DFT results

We ran LAK ΔSCF on r2SCAN geometries on a Ti atom (bonded to 5 N at 2.06 to 2.14 Å and 1 O at 2.10 Å; bonded to the added O; 2.3 Å into the electrode from the electrode's outer plane) at interstitial O (0.3 Å into the electrode from the electrode's outer plane) in a stack of monoclinic HfO2(010) sandwiched between TiN(001) electrodes with an excess of 7.5 O atoms/nm² (remark: atoms' shifts narrowly missed their lab check; one small model of the interface; includes a wider rearrangement of the stack; atoms move off their sites) and found that its Fermi-level-referenced Ti 2p3/2 binding energy (calibrated with one measured line) is 455.39 eV and its ΔE_B(Ti 2p) relative to the electrode-interior average without the defect is 0.37 eV.